Calculated properties

Cu (fcc) sigma-3 (112)[1-10] symmetric tilt grain boundary containing Pd (1 solute atom per 0.63 nm²) was studied in RPBE (remark: the same calculation in r2SCAN missed its lab check), where its ΔE_seg for the most stable segregation site, bulk Cu substitutional reference (negative = attractive) equals -0.10 eV. Al at the Cu/TiN coincidence phase boundary with (111) planes facing each other and Ti-terminated TiN (Γ = 1/0.66 atoms/nm², 4:3 interface supercell, twisted by 30°, TiN lattice strained -2.4% and -2.4%) was studied in RPBE (remark: not checked against measurements; an idealized interface, with no sites tried inside the TiN), where its ΔE_seg for the most stable segregation site, bulk Cu substitutional reference (negative = attractive) equals -0.15 eV.